compound; space group; system; functional; remark; result
NbSrP2O8; C2/m, No. 12; -; HISS; -; V/N 13.6 A^3/atom
Na2PbHgCl6; R3; +1.5% uniaxial strain along [1-100]; HSE06+BSE; -; "binding energy of the lowest zero-momentum exciton 0.897 eV; first bright exciton energy EX 2.830 eV; index of refraction n at a wavelength of 589 nm accounting for electron-hole attraction 2.215"
CuPt2Ir; Pmmm, No. 47; -; OFR2; -; enthalpy of formation 0.01 eV per atom
CdCu2GeSeTe3; Cm, No. 8; (001) biaxial strain, ε = +1.5%; DFT-r2SCAN; -; V/N 27.5 A^3/atom
InKRb2I3Br; Pm, No. 6; -; DFT-HSE06; -; "crystallographic density Dx 3.532 g/cm^3; mean nearest-neighbor separation 3.469 angstrom; lattice parameter along the a axis 8.795 angstrom; lattice constant b 5.047 angstrom; lattice parameter c 8.822 angstrom; ∠(a, c) of the conventional cell 109.5 deg"
RhPd3Zn4; P4/mmm; -; DFT-PBEsol; -; "crystallographic density Dx 10.51 g/cm^3; mean nearest-neighbor separation 2.592 angstrom; lattice parameter along the a axis 4.242 angstrom; lattice parameter c 6.002 angstrom; Pd-site bond length averaged over the 8 nearest neighbours 2.602 angstrom"
AuAg2K3F6; C2/m, No. 12; -; AK13; -; calculated smallest direct gap 3.957 eV
Ga2ZnAgBa; I-4m2, No. 119; -; DFT-r2SCAN; -; ρλ along the c-axis 15.46 10⁻¹⁶ Ω m²
Sc3Mo; Immm; -; DFT-PBEsol; -; lowest q = 0 optical phonon frequency ν_opt (minus sign if imaginary) -90.64 cm⁻¹
ScSbO4; Cmmm, No. 65; uniaxial strain ε = +1.6% along [010]; HSE06+BSE; -; index of refraction n at a wavelength of 589 nm accounting for electron-hole attraction 2.055
W2YLaN6; Amm2, No. 38; -; DFT-PBEsol; -; bulk modulus K 145 GPa
orthorhombic PtSi; -; uniaxial strain ε = +2% along [001]; DFT-r2SCAN; -; "electronic DOS in a window of about ±0.2 eV centered on the Fermi energy 0.242 states/eV per atom; energy difference ΔE with respect to the unstrained lattice 3.999 meV/atom; tension-positive uniaxial stress 4.015 GPa"
LiNa2H3I2ClBr3; P1, No. 1; -; DFT-r2SCAN; -; Debye temperature from elastic wave velocities 96.20 K
TaF4; Fmmm, No. 69; -; r²SCAN+rVV10; -; V/N 12.8 A^3/atom
HgCdMg2S3Se; Pm, No. 6; -; DFT-HSE06; -; V/N 25.0 A^3/atom
Al3Cu3Se4S2; Cm, No. 8; -; SevenNet-0 (machine-learned potential); -; "Hill-averaged shear modulus GH 20.68 GPa; E_Hill 55.84 GPa; maximum zone-centre phonon frequency ω_max of the modelled cell 463.4 cm⁻¹; ΔE_mix vs. P3m1 CuAlSe2 and P3m1 CuAlS2 -0.053 meV/atom; νH 0.350; longitudinal wave velocity of the polycrystalline aggregate 4.595 km/s"
CuNaC2; P4/mmm, No. 123; uniaxial strain ε = -0.5% along [100]; DFT-r2SCAN; without LO-TO splitting; ω_max(Γ) 2001 cm⁻¹
Pt3Te2; R32, No. 155; -; DFT-HSE06; -; "c33 188.1 GPa; c44 38.56 GPa; νH 0.339; longitudinal wave velocity of the polycrystalline aggregate 3.609 km/s; polycrystalline transverse sound velocity 1.781 km/s; Debye temperature from elastic wave velocities 215.6 K"
ZrGeO4; I-4m2, No. 119; -; PET-OMat-S+D3(BJ) (machine-learned potential); -; "c44 34.70 GPa; νH 0.370; longitudinal wave velocity of the polycrystalline aggregate 6.937 km/s; polycrystalline transverse sound velocity 3.154 km/s; Debye temperature from elastic wave velocities 454.5 K"
ScZnNiIn; F-43m; -; MACE-MPA-0 (machine-learned potential); -; bulk modulus K 97 GPa
3R-TaS2; -; uniaxial strain ε = -3% along [0001]; rVV10; -; calculated bandgap energy 0.00 eV
CoY6O12; R-3, No. 148; lattice parameters set to Sc6CoO12 values; DFT-r2SCAN; -; lowest q = 0 optical phonon frequency ν_opt (minus sign if imaginary) 119.5 cm⁻¹
TaNbMo8; Cmmm; -; DFT-PBEsol; doubtful: it relaxed to a cell whose proportions differ from the given one's by over 8%; enthalpy of formation -0.09 eV per atom
Be4HgSTe4; R3m, No. 160; -; DFT-r2SCAN; -; "crystallographic density Dx 5.578 g/cm^3; mean nearest-neighbor separation 2.387 angstrom; lattice parameter along the a axis 4.008 angstrom; lattice parameter c 50.02 angstrom; avg. 1NN shell distance (Be site) 2.403 angstrom"
Li3K2I5; C2/m, No. 12; -; optB88-vdW; -; calculated bandgap energy 3.88 eV
HgCa2NSb; P4/mmm, No. 123; -; WC; -; electronic DOS in a window of about ±0.2 eV centered on the Fermi energy 0.292 states/eV per atom
GaNaO2; R-3m, No. 166; -; DFT-PBEsol; -; calculated smallest direct gap 1.387 eV
In3NP2; C222, No. 21; -; DFT-HSE06; -; V/N 21.8 A^3/atom
Ag2Pt5Pd; Immm, No. 71; uniaxial strain ε = -0.8% along [001]; PET-OMat-S (machine-learned potential); without LO-TO splitting; ω_max(Γ) 209 cm⁻¹
ReNa3O4; I-42m, No. 121; -; DFT (LDA); -; "c13 33.79 GPa; c33 47.12 GPa; c44 17.06 GPa; νH 0.312; longitudinal wave velocity of the polycrystalline aggregate 4.083 km/s; polycrystalline transverse sound velocity 2.133 km/s"
fergusonite NbLaO4; -; (010) biaxial strain, ε = -1%; DFT-PBEsol; -; "energy difference ΔE with respect to the unstrained lattice 2.313 meV/atom; mean in-plane stress (negative in compression) -2.754 GPa"
Al3GaTi2; Cmmm, No. 65; -; PET-OMat-S (machine-learned potential); -; enthalpy of formation -0.44 eV per atom